We ran rev-vdW-DF2//r2SCAN+rVV10 on the reaction O-H* + In(acac)3 → O-In(acac)2* + Hacac (first ligand exchange) on amorphous InGaZnO4 with 6.9 OH per nm² (1.16 nm² cell) (remark: r2SCAN+rVV10 missed its lab check on barriers; one patch of a glass that a learned potential made) and found that its overall energy barrier including desorption (largest rise from any state to a later one) is 0.62 eV.
When Nb$_\text{Si}$ in quartz (SiO$_{2}$) (P3$_{2}$21, No. 154) (net spin 2 μB at charge -1 and 1 μB at charge -2) is calculated with DD-r2SCAN (remark: such values missed their lab check), the vertical photoionization energy for electron emission from charge state -2 is 5.16 eV and the vertical emission energy for recombination of a valence band hole with the defect in charge state -2 is 5.42 eV.
When the reaction OH* + PhCOOH → C7H5O2* + H2O (PhCOOH = benzoic acid) on a-HfO$_{2}$ (6.7 OH/nm²) (1.19 nm² cell) is calculated with optB88-vdW//r2SCAN+rVV10 (remark: not checked against measurements; one patch of a glass that a learned potential made), the reaction energy with the products still adsorbed, referenced to the separated reactants is -1.61 eV and the overall energy change from isolated reactants to isolated products (with annealing of the surface) is -0.72 eV.
We ran r²SCAN on (0001) cleavage through a layer of substitutional Sc on Ru sites in Ru (P6$_{3}$/mmc, No. 194) (3.95 Sc per nm² or 1 per 4 primitive cells of the plane, neutral cell, cut between atomic planes 2.13 Å apart) and found that its rigid-body separation energy E$_{sep}$ at a crack opening of 2.2 Å is 4.890 J/m2 and its ideal work of separation (rigid, fully separated) is 5.402 J/m2.
When Pd$_\text{Si}$ in Si (in its lowest form at each charge) is calculated with DD-r2SCAN, the relaxation volume in charge state +1 with the Fermi level at the valence band maximum is -1.2 Å³, the V$_{rel}$ (q = +1, E$_{F}$ = CBM) is -3.9 Å³, the lower bound over defect orientations of the formation energy change per unit tensile biaxial strain in the (001) plane, charge +1, Fermi level at VBM is -34 meV/%, the max. slope of formation energy vs. (001) biaxial tensile strain across orientational variants of the defect, q = +1, E$_{F}$ = VBM is 30 meV/%, the lowest slope of formation energy vs. tensile strain among defect orientations, uniaxial stress along [110], charge +1, Fermi level at the valence band maximum is -65 meV/% and the maximum strain derivative of the defect formation energy over orientations, uniaxial tension along [110], charge state +1, Fermi level at the VBM is 34 meV/%.
We ran r2SCAN + a wind-force scattering model on the impurity-diffusion jump of one palladium atom into a neighboring molybdenum vacancy in Mo (Im$\bar{3}$m, No. 229) (2.73 Å jump with fractional vector 0.5, 0.5, 0.5) (remark: this method missed its lab check; its sign is often wrong in transition metals) and found that its K (= Z*$_{w}$·ρ, j ∥ jump direction, negative along the electron flow) is -145 micro-ohm cm.